First-principles data

With DFT-PBEsol, we obtain for a (10-10) slab of YPo in #225 (t_film = 5.1 Å) an electron affinity of 3.48 eV.

With DFT-r2SCAN, we obtain for a (110) slab of TiIrO4 in #109 (t_film = 4.6 Å) a mean density of states in a window of roughly ±0.2 eV centred on EF of 0.813 states/eV per atom.

With DFT-r2SCAN, we obtain for the (11-20) surface of ScTlGeBr6 in P312 (14.0 Å film) a surface energy of 0.14 J/m2.

Calculations on a (010) slab of α-Nb2C in #62 (t_film = 9.2 Å) with DFT-PBEsol yield an electron work function of 3.47 eV.

With PBEsol+DMFT, we obtain for the (11-20) surface of Mn4ZnGaC2 in P-6m2 (5.7 Å film) a calculated energy gap of 0.00 eV.

Calculations on CrIr2Pd in #166 with DFT-r2SCAN yield a unit cell dimension a of 2.687 angstrom, a lattice parameter c of 26.35 angstrom, a density of 16.41 g/cm3, a mean distance to the closest neighbouring atom of 2.584 angstrom and a minimum atomic pair distance r_min of 2.549 angstrom.

With r2SCAN+SOC, we obtain for the neutral Ag vacancy in Ta2AgAl3 in #194 (relative to the pure elements, supercell of 36 atoms) (remark: doubtful: it includes the strain energy of another functional's geometry) a defect formation energy of 0.76 eV.

Calculations on CaCo6As4 in #187 with DFT-HSE06 yield a mean density of states in a window of roughly ±0.4 eV centred on EF of 0.458 states/eV per atom.

Calculations on the neutral S vacancy (site 2 of 2) in ordered ZnS0.4Se0.2Te0.4 in #160 (relative to the pure elements, supercell of 40 atoms) with r2SCAN+SOC (remark: doubtful: it includes the strain energy of another functional's geometry) yield a defect formation energy of 4.08 eV.

With PET-OMAD-S (machine-learned potential), we obtain for ordered Mg0.4Zn0.6S0.6Te0.4 in #160 an E_form of -0.84 eV atom⁻¹.

Calculations on Ti2TaZn6 in #191 with r2SCAN+SOC yield a mean density of states in a window of roughly ±0.4 eV centred on EF of 0.619 states/eV per atom.

Calculations on a neutral Hg vacancy (next to 3 Se and 1 Te) in Cd4Hg2Se5Te in Cm (36-atom cell, from the pure elements) with DFT-r2SCAN (remark: doubtful) yield a defect formation energy of 2.15 eV.